Calculated properties

BiScMoO6 (P-31c, trigonal), (10-12)-oriented surface, outermost layer 2 O, subsurface O by DFT (r2SCAN) -> change in distance of the outermost O atoms from the slab midplane on relaxation -0.05 Å
Sr2MgWO6 (I4/m), Mg on Sr's site, in the growth that favours it most by r2SCAN with HSE06 band edges (remark: further charges may be stable) -> energy of formation for net charge +2 with the electron chemical potential at the VBM 0.03 eV, energy of formation for net charge 0 with the electron chemical potential at the VBM 1.68 eV, energy of formation for net charge -1 with the electron chemical potential at the VBM 6.30 eV